Calculated properties

Crystal, Symmetry, Case, Theory, Remark, E_vac − E_VBM [eV], measured
Ga₃AsSb₂, I-4m2, "(100) surface plane, 4.2-Å-thick slab", PBEsol, -, 4.81, -
3R-molybdenum diselenide, -, "two-dimensional structure, 4 ML", rev-vdW-DF2, doubtful, 5.12, -
AlN (aluminum nitride), -, "(10-10) surface plane, 10.8-Å-thick slab", LDA, -, 5.87, "AlN (P63mc): ionisation energy = 9.5 eV (air-exposed epitaxial film, unchanged after sputter and anneal, synchrotron ARUPS)"
SnGeSeTe, Pmc2₁, "two-dimensional structure, 2 ML", LDA, doubtful, 4.61, -
ZrTiO₄ (zirconium titanate), I4₁/a, "(001) surface plane, 5.2-Å-thick slab", PBE, -, 7.39, -
W₂Se₃Te, Pmc2₁, "two-dimensional structure, 1L", HSE06@PBE, doubtful, 5.30, -
PaSb₂ (protactinium diantimonide), -, "(100) thin film, ca. 9 Å thick, outermost antimony exchanged for arsenic", r2SCAN, -, 4.43, -
SnGe₂, P3m1, "(11-20) surface plane, 6.3 Å thick hydrogen-passivated film", PBEsol, -, 4.59, -
In3GaSb4, Cm, "(010) surface, 9.3 Å film", r2SCAN, -, 4.79, -
tetragonal germania, -, "(001) surface plane, 10.2-Å-thick slab", r2SCAN, -, 7.24, -
matlockite-type BaFCl, P4/nmm, "(100) surface plane, 11.1-Å-thick slab", HSE06@PBE, -, 7.16, -
tetragonal barium peroxide, I4/mmm, "(001) surface plane, 13.5-Å-thick slab", HSE06@PBE, -, 5.73, -
Mg₂SSe, R-3m, "(11-20) surface plane, 7.5-Å-thick slab", r2SCAN, -, 5.38, -
Y₂O₃ (yttria), Pccn, "(010) surface plane, 18.2-Å-thick slab", PBEsol, -, 3.87, -
MgTiO3, -, "As substituting for O in a sheet, 1 in 18", PBEsol, doubtful, 4.05, -
SnGeTe₂, Cm, "(010) surface plane, 8.6-Å-thick slab", HSE06@PBE, -, 4.61, -
TaMoO₄, P2₁/c, "(001) surface plane, 9.9-Å-thick slab", r2SCAN, "doubtful: the cells may differ in a second way, such as a distortion that only some of them made, so their differences needn't come from the stated change", 5.42, -
rutile tin dioxide, -, "(100) surface plane, 7.2-Å-thick slab", PBEsol, -, 8.02, SnO2 (P42/mnm): ionisation energy = 8.6 eV
t-hafnia, -, "(100) surface plane, 7.1-Å-thick slab", PBE, -, 5.74, -
BaSbBr, Fdd2, "(010) surface plane, 12.8-Å-thick slab", LDA, -, 3.67, -
Al₂O₃ (aluminum oxide), -, "(100) thin film, ≈12-Å-thick layer", PBEsol, -, 6.97, -
InSbSe₃, -, two-dimensional structure, HSE06, doubtful, 6.21, -
Cd₅HgS₆, Cm, "(010) surface plane, 12.6-Å-thick slab", PBE, -, 5.86, -
HfSiO4, P-421m, "(100) surface, 9.0 Å film", revTPSS, -, 7.37, -